First-principles data

- I-42m Cu2HgSiTe4(110) on P63/mmc MoSe2(0001): r²SCAN+rVV10 W$_{sep}$ 0.236 J m-2, d$_{min}$ (film–substrate) 2.44 Å, interfacial dipole 0.430 eV
- R-3c AlF3(01-12) on R-3m Bi2Se3(0001): r²SCAN+rVV10 with HSE06 band edges valence band discontinuity ΔE$_v$ (positive if higher in AlF$_3$) -7.58 eV, conduction band discontinuity ΔE$_c$ (positive if higher in AlF$_3$) 2.94 eV
- Ti$_2$Zr$_2$YCa$_2$LiO$_{12}$ in #77: r2SCAN meta-GGA net magnetic moment μ 0.00 Bohr magnetons per atom
- HfSi on BeTe(110): r²SCAN with HSE06 band edges (remark: this method failed a lab check: a barrier's change between two contacts on one III–V crystal; this method failed a lab check: a barrier's change between two nitrides or other such compounds on Si or Ge) barrier height Φ$_{Bn}$ 2.23 eV, barrier height Φ$_{Bp}$ 0.182 eV
- ScAlN$_2$ (010) [wurtzite (10-10)] covered by cubic CdS (110): r²SCAN+rVV10 with HSE06 band edges valence band discontinuity ΔE$_v$ (positive if higher in CdS) -0.311 eV, conduction band discontinuity ΔE$_c$ (positive if higher in CdS) -2.41 eV
- Rb$_2$O (111)/NaH (100) junction, lattice match 2: r²SCAN+rVV10 W$_{sep}$ 0.143 J m-2, d$_{min}$ (film–substrate) 3.17 Å, interfacial dipole -0.281 eV
- F-43m ZnTe(110) on P-4m2 InGaSb2(112) [zincblende (110)]: r²SCAN+rVV10 with HSE06 band edges valence band discontinuity ΔE$_v$ (positive if higher in ZnTe) -0.760 eV, conduction band discontinuity ΔE$_c$ (positive if higher in ZnTe) 1.16 eV
- Ga$_{0.125}$In$_{0.875}$As/Al$_{0.8125}$Ga$_{0.1875}$As$_{0.4375}$Sb$_{0.5625}$ heterojunction on In$_{0.625}$Al$_{0.375}$As(001): HSE06 + SOC conduction band discontinuity ΔE$_c$ (positive if higher in Al$_{0.8125}$Ga$_{0.1875}$As$_{0.4375}$Sb$_{0.5625}$) 1.17 eV, valence band discontinuity ΔE$_v$ (positive if higher in Ga0.125In0.875As) -0.0160 eV, calculated bandgap of Ga0.125In0.875As 0.362 eV, calculated bandgap of Al$_{0.8125}$Ga$_{0.1875}$As$_{0.4375}$Sb$_{0.5625}$ 1.51 eV
- In (110)/GaP (100) junction: r²SCAN+rVV10 d$_{min}$ (film–substrate) 2.53 Å, interfacial dipole -0.502 eV
- LaCu$_2$ (10$\bar{1}$1)/AlGaN$_2$ (010) [wurtzite (10-10)] junction: r²SCAN+rVV10 d$_{min}$ (film–substrate) 2.31 Å, interfacial dipole -1.79 eV
- cubic GeTe (100) covered by Al$_4$C$_3$ (0001): r²SCAN+rVV10 with HSE06 band edges valence band discontinuity ΔE$_v$ (positive if higher in Al$_4$C$_3$) -0.929 eV, conduction band discontinuity ΔE$_c$ (positive if higher in Al$_4$C$_3$) 0.933 eV
- tetragonal HfO$_2$ (101) covered by hexagonal MoS$_2$ (0001): r²SCAN+rVV10 with HSE06 band edges valence band discontinuity ΔE$_v$ (positive if higher in MoS$_2$) 2.71 eV, conduction band discontinuity ΔE$_c$ (positive if higher in MoS$_2$) -2.15 eV [measured: the interface of HfO2 with MoS2: conduction band offset 1.52 eV (HfO2's edge is the higher, monolayer MoS2)]
- Ti$_3$AlC$_2$ (0001)/Si (100) junction: r²SCAN+rVV10 d$_{min}$ (film–substrate) 2.50 Å, interfacial dipole 0.194 eV
- In$_{0.5}$Al$_{0.1875}$Ga$_{0.3125}$As/Ga$_{0.25}$In$_{0.75}$P heterojunction on InP(001): HSE06 + SOC conduction band discontinuity ΔE$_c$ (positive if higher in Ga0.25In0.75P) 0.154 eV, valence band discontinuity ΔE$_v$ (positive if higher in In$_{0.5}$Al$_{0.1875}$Ga$_{0.3125}$As) 0.253 eV, calculated bandgap of In$_{0.5}$Al$_{0.1875}$Ga$_{0.3125}$As 0.931 eV, calculated bandgap of Ga0.25In0.75P 1.34 eV
- CdTe/MgTe on Cd0.6875Mg0.3125Te(001): HSE06 + SOC conduction band discontinuity ΔE$_c$ (positive if higher in MgTe) 1.01 eV, valence band discontinuity ΔE$_v$ (positive if higher in CdTe) 0.684 eV, calculated bandgap of CdTe 1.26 eV, calculated bandgap of MgTe 2.96 eV
- film of Re (0001) on SnO$_2$ (110) (rutile structure): r²SCAN+rVV10 with HSE06 band edges barrier height Φ$_{Bn}$ -0.143 eV
- 1L-WS$_2$/1L-PtSe$_2$: r²SCAN+rVV10 interface binding energy 16.0 meV/Å², d$_{interlayer}$ 3.45 Å, interfacial dipole -0.0119 eV
- ZnP$_2$ (001) covered by SiO$_2$ (100) [P4$_1$2$_1$2], lattice match 2: r²SCAN+rVV10 with HSE06 band edges valence band discontinuity ΔE$_v$ (positive if higher in SiO$_2$) -2.86 eV, conduction band discontinuity ΔE$_c$ (positive if higher in SiO$_2$) 2.57 eV
- NaBr (100)/SrH$_2$ (011) junction: r²SCAN+rVV10 W$_{sep}$ 0.396 J m-2, d$_{min}$ (film–substrate) 2.30 Å, interfacial dipole 0.167 eV
- Be$_2$PtIr in #225: r2SCAN meta-GGA volume 11.0 Å^3/atom
- Bi$_2$GeO$_5$ (100) covered by Bi$_2$SiO$_5$ (100), lattice match 2: r²SCAN+rVV10 with HSE06 band edges valence band discontinuity ΔE$_v$ (positive if higher in Bi$_2$SiO$_5$) 0.0699 eV, conduction band discontinuity ΔE$_c$ (positive if higher in Bi$_2$SiO$_5$) 0.276 eV
- Ca2TbMgMn3As3O3 in P4/nmm: r2SCAN meta-GGA E$_f$ -1.95 eV atom⁻¹
- ZrHf$_6$ThO$_{16}$ in #111: r2SCAN meta-GGA E$_f$ -3.75 eV atom⁻¹
- RbBr (110)/Rb$_2$HgO$_2$ (001) junction: r²SCAN+rVV10 W$_{sep}$ 0.241 J m-2, d$_{min}$ (film–substrate) 2.86 Å, interfacial dipole 1.11 eV